## Ba3Rh2Ga4 (C2/m)
DFT-r2SCAN results
plasma energy: 2.57 eV
root mean square (RMS) electron velocity on the Fermi surface: 3.24 ×10⁵ m/s
electrical resistivity times electron MFP: 26.3 ×10⁻¹⁶ Ω m²
minimum unscreened plasma frequency: 1.85 eV
ω_p,max: 3.06 eV
ρλ along the most favorable axis: 19.4 ×10⁻¹⁶ Ω m²

## monoclinic RbNpBr6 (C2/m)
r²SCAN+rVV10 results
separation of the two highest valence bands in the VBM spin channel: 0.23 eV

## NH4Te2 (I-42m)
r²SCAN+rVV10 results
bandgap calculated with spin–orbit coupling (SOC): 0.00 eV

## C18H12N2O2 (P-1)
r²SCAN+rVV10 results
occupation n_2p per C atom: 2.8
VBM-referenced center of mass of the occupied C 2p partial DOS: -4.84 eV
occupation n_1s per H atom: 0.7
VBM-referenced center of mass of the occupied H 1s partial DOS: -5.89 eV
occupation n_2p per O atom: 4.0
VBM-referenced center of mass of the occupied O 2p partial DOS: -5.59 eV

## Fr3CuF6 (P-1)
DFT-r2SCAN results
electric field gradient V_zz at Cu: 0.019 ×10²¹ V/m²
quadrupole asymmetry parameter for copper: 0.86
Cu quadrupolar coupling constant C_Q (absolute value): 0.100 MHz
highest pure quadrupole resonance frequency of copper: 0.056 MHz

## monoclinic La4IrCu (P2_1/m)
DFT-r2SCAN results
hyperbolic window width: 0.00 eV
average interband ε₂ between 800 and 2500 nm: 47

## tetragonal Ca2Ni3PtSn4 (P-4m2)
DFT-r2SCAN results
formation energy from the elements: -0.49 eV per atom

## tetragonal RuIr6Zn (P4/mmm)
DFT-r2SCAN results
density of states at the Fermi level with spin-orbit coupling: 0.73 per eV per atom
E_coh (SOC): 5.80 eV per atom